* zinc blende TaC: PBEsol density 11.63 g/cm³, mean distance to the nearest neighbour 2.076 Å, lattice constant a 4.795 Å, mean distance from the Ta site to its 4 nearest neighbours 2.076 Å [expt.: TaC (fcc, Fm-3m): density = 14.5 g/cm³]
* VSeTe (P-6m2), P-6m2 order with 5% unlike pairs: PBE+D3(BJ) density 6.600 g/cm³, mean distance to the nearest neighbour 2.566 Å, lattice constant a 3.409 Å, lattice constant c 25.75 Å
* Ta2Ir (I4/mcm): PBE density 17.41 g/cm³, mean distance to the nearest neighbour 2.697 Å, lattice constant a 6.334 Å, lattice constant c 5.268 Å, mean distance from the Ir site to its 10 nearest neighbours 2.710 Å
* CoSi (P4/mmm): PBEsol density 6.868 g/cm³, mean distance to the nearest neighbour 2.395 Å, lattice constant a 2.677 Å, lattice constant c 2.936 Å, mean distance from the Si site to its 12 nearest neighbours 2.489 Å [expt.: CoSi (B20, P213): density = 6.5 g/cm³]
* HfZr2VTe8 (P3m1): rev-vdW-DF2 density 6.972 g/cm³, mean distance to the nearest neighbour 2.851 Å, lattice constant a 3.877 Å, lattice constant c 26.22 Å, mean distance from the Te site to its 3 nearest neighbours 2.851 Å
* GeScSb3S7 (P3m1): rVV10 density 4.122 g/cm³, mean distance to the nearest neighbour 2.682 Å, lattice constant a 3.905 Å, lattice constant c 21.58 Å, mean distance from the Sc site to its 6 nearest neighbours 2.656 Å
* Os2FeSn (Fm-3m): PBEsol density 15.57 g/cm³, mean distance to the nearest neighbour 2.679 Å, lattice constant a 6.186 Å, mean distance from the Os site to its 8 nearest neighbours 2.679 Å
* In2GaP3 (Imm2): PBE density 4.439 g/cm³, mean distance to the nearest neighbour 2.452 Å, lattice constant a 4.099 Å, lattice constant b 12.31 Å, lattice constant c 5.817 Å, mean distance from the P site to its 4 nearest neighbours 2.516 Å
* Ga3V2As3 (R32): PBEsol density 6.936 g/cm³, mean distance to the nearest neighbour 2.565 Å, lattice constant a 6.511 Å, lattice constant c 10.48 Å, mean distance from the Ga site to its 14 nearest neighbours 3.027 Å
* GaAl2BP4 (Cm): PBE density 2.936 g/cm³, mean distance to the nearest neighbour 2.205 Å, lattice constant a 25.04 Å, lattice constant b 3.632 Å, lattice constant c 6.443 Å, β of the conventional cell 93.93 °
* Cu: PBEsol density 9.232 g/cm³, mean distance to the nearest neighbour 2.528 Å, lattice constant a 3.576 Å, mean distance from the Cu site to its 12 nearest neighbours 2.528 Å [expt.: density = 8.9 g/cm³ (fcc, 298 K), a = 3.607 Å (fcc, X-ray diffraction)]
* LaMn2Ge2 (I4/mmm), spins alternating (100) planes: PBEsol density 7.266 g/cm³, mean distance to the nearest neighbour 2.597 Å
* YVSe4 (P-6m2): PBE+D3(BJ) density 5.527 g/cm³, mean distance to the nearest neighbour 2.675 Å, lattice constant a 3.518 Å, lattice constant c 12.78 Å, mean distance from the Y site to its 6 nearest neighbours 2.804 Å
* InAlO3 (R3): PBEsol density 5.803 g/cm³, mean distance to the nearest neighbour 1.956 Å, lattice constant a 5.254 Å, lattice constant c 13.63 Å, mean distance from the In site to its 6 nearest neighbours 2.201 Å
* TaNbC2 (C2/m), R-3m order: PBEsol density 11.26 g/cm³, mean distance to the nearest neighbour 2.216 Å
* Sn7ZnSe8 (Cm): rev-vdW-DF2 density 5.895 g/cm³, mean distance to the nearest neighbour 2.729 Å, lattice constant a 6.040 Å, lattice constant b 5.965 Å, lattice constant c 23.90 Å, β of the conventional cell 90.32 °